Simulation summary

Ag23PbHgO4(PO4)7 (11-1) (P1) | r2SCAN (remark: may be polar) | surface energy: 0.5 J/m2
V5W3Re10Al2 (100) (I4/mmm) | r2SCAN | surface energy: 3.3 J/m2
La3Mg3Ni2Zn (0001) (P-62m), no spin | PBEsol | surface energy: 1.0 J/m2
K4AgAsSe (10-11) (R3m) | r2SCAN+rVV10 | surface energy: 0.3 J/m2